First-principles data

Formula & Space group & Theory & Result \\
\hline
InSrRb2 & No. 123 & hybrid DFT (HSE06) & Voigt–Reuss–Hill shear modulus 2.43 GPa; Hill-averaged Young's modulus 6.46 GPa; stiffness matrix element C11 8.38 GPa; stiffness matrix element C12 4.12 GPa; stiffness matrix element C13 5.89 GPa; stiffness matrix element C33 9.79 GPa \\
In2Ni4Ti4SbP & No. 82 & DFT (PBEsol) & Voigt–Reuss–Hill shear modulus 74.69 GPa; Hill-averaged Young's modulus 190.8 GPa; stiffness matrix element C11 246.5 GPa; stiffness matrix element C12 87.15 GPa; stiffness matrix element C13 93.24 GPa \\